- Au5In5Sn2Bi3 [R3m, no. 160]: PET-OMAD-S (machine-learned potential) GH 9.12 GPa, aggregate Young's modulus Y (VRH) 26.14 GPa, elastic stiffness constant C11 75.54 GPa, elastic stiffness constant C12 58.40 GPa, elastic stiffness constant C13 59.16 GPa, elastic stiffness constant C33 78.52 GPa
- BaSrUNiO6 [F-43m, no. 216]: HSE θD^el 384.7 K
- HfPt9Sn2 [P4/mmm]: r²SCAN+rVV10+SOC DOS near EF (about ±0.4 eV) 0.298 states/eV per atom
- cinnabar CdTe [P3121], Ni substituting for Cd, 16.7% Ni: optB88-vdW (remark: doubtful: the moment doesn't fit the electron count, so bands are partly filled on this k-mesh) calculated energy gap between occupied and unoccupied states 0.000 eV